First-principles data

Within HSE06, as a correction to r2SCAN+rVV10, the (312) ordered Mg0.2Zn0.8Te surface (I-4) is found to have an ionisation energy by HSE06 of 5.78 eV and an electron affinity by HSE06 of 3.28 eV.